Computed values

r²SCAN gives an Au atom occupying a Ga lattice site (Au_Ga) in InGaZnO4 in P2/m (cation-ordered cell, M = 0 μB at charge 0, M = 1 μB at charge -1) (remark: this method missed its lab check) a transition level above valence band (0/-1) of 1.66 eV and a transition level below conduction band (0/-1) of 0.13 eV.
r2SCAN with HSE06 band edges gives Ti on Sc's site in ScAl7N8 in Cm (an ordered alloy) (remark: less sure for a partly filled d or f shell; the host's gap may be too narrow; this method missed its lab check) a transition level above valence band (+1/0) of 4.14 eV, a transition level below conduction band (+1/0) of 1.20 eV, a transition level above valence band (0/-1) of 5.18 eV and a transition level below conduction band (0/-1) of 0.17 eV.
HSE predicts that a Hf atom occupying a Nb lattice site (Hf_Nb) in trigonal LiNbO3 (remark: spin-orbit coupling matters here, and is left out; less sure for a partly filled d or f shell; the host's gap is unsure) has a transition level above valence band (+3/-1) of 1.22 eV and a transition level below conduction band (+3/-1) of 4.01 eV.
r2SCAN with HSE06 band edges + a polaron self-interaction correction predicts that Y on Hf's site in HfO2 in Pca21 (remark: a charge may not be stable; less sure for a partly filled d or f shell; the host's gap may be too narrow; the carriers probably lie mostly on the host's atoms; this method missed its lab check) has a transition level above valence band (0/-1) of 0.81 eV and a transition level below conduction band (0/-1) of 5.28 eV.